- T′-phase La2CuO4, under +5.4% shear between [001] and [110]: PET-OMat-S (machine-learned potential) elastic strain energy 5.069 meV/atom, σ_shear 2.061 GPa
- Na2CO3 (P63/mmc), -1% biaxial strain in the (0001) plane: LDA elastic strain energy 1.115 meV/atom, average in-plane normal stress (+ tensile, − compressive) -1.567 GPa
- MgCd3O4 (Pmmm), under biaxial strain of +3% in the (001) plane: HSE06 (remark: doubtful: two programs disagree under PBEsol) elastic strain energy 15.61 meV/atom
- BaSbAs (P21/m), uniaxial [001] strain of +1%, laterally clamped: MACE-MPA-0 (machine-learned potential) elastic strain energy 0.579 meV/atom, axial stress under uniaxial loading (tensile positive) 0.557 GPa